[r2SCAN] hexagonal Mg₂IrSn (P6₃/mmc, hexagonal): shear modulus = 49 GPa, elastic modulus = 127 GPa
[Boltzmann equation in PET-MAD, on a structure that the potential relaxed and DFT didn't] tetragonal ordered Hg₀.₇₅Zn₀.₂₅Te (I4̄2m, tetragonal), temperature: 300: average κL at room temperature (MLIP, BTE) = 1.06 W/m·K, phonon thermal conductivity in the direction of highest conductivity at room temperature from Boltzmann transport calculations with an ML potential = 1.08 W/m·K, Boltzmann-transport lattice thermal conductivity κl along the poorest-conducting direction at room temperature from a machine-learned force field = 1.02 W/m·K, max/min LTC anisotropy at room temperature (MLIP-BTE) = 1.06, Tr(κL)/3 of the isotope-pure crystal at room temperature from the phonon Boltzmann equation with an ML interatomic potential = 1.06 W/m·K, MLIP-predicted mean relative line width of the phonon modes at room temperature from the Peierls-Boltzmann equation = 5.71 %
[r2SCAN] hexagonal Sr₃WN₃ (P6₃/m, hexagonal): shear modulus = 33 GPa, elastic modulus = 84 GPa
[Boltzmann equation in the hybrid HSE06, with Eu's mass set to 40.1] monoclinic EuGd₂Te₄ (P2/m, monoclinic), temperature: 300, mass of: Eu, mass: 40.1: mean relative phonon linewidth at room temperature (BTE, HSE06, one element's mass changed) = 1.40 %, κC/(κP + κC) at room temperature (phonon BTE, HSE06, mass substitution on one element) = 3.10 %, four-phonon scattering fraction for heat-carrying phonons at room temperature (BTE, HSE06, one element's mass changed) = 8.3 %, MFP above which phonons carry half of the heat at room temperature (HSE06 Boltzmann transport, mass of one element altered) = 22.7 nm
[AMSET without the carriers' screening of phonons (r2SCAN's bands fitted to HSE06's, with spin-orbit coupling)] orthorhombic KAlSb₄ (Pnma, orthorhombic), temperature: 600, bands: hse06, carriers: electrons, doping: 19: 1/τ_POP (electrons, pure crystal, 600 K) = 31.1 per ps, thermoelectric power from AMSET for 10¹⁹ electrons/cm³ at 600 K = -243 μV K⁻¹
[r2SCANh] scheelite-type BaWO4 (I41/a): calculated minimum direct band gap = 6.22 eV, calculated Eg^SOC = 6.12 eV, mass density = 6.36 g/cm3, E_hull (compound itself excluded from the hull) = -92 meV/atom [experiment: density 6.35 g/cm³ (tetragonal)]
[r2SCAN] indium orthovanadate-III, (010) surface plane: surface energy γ = 0.87 J/m²
[r2SCAN] rhombohedral Mg₃Ga₂S₆ (R3, rhombohedral), (112̄0) surface plane: surface energy γ = 0.52 J/m²